Simulation summary

[BEEF-vdW] 4Hb-TaSe2 (P6_3/mmc, #194), point defect Br_Se (site 2 of 2), 1 in every 32 substituted (remark: doubtful: it includes the strain energy of another functional's geometry): substitution energy = -0.39 eV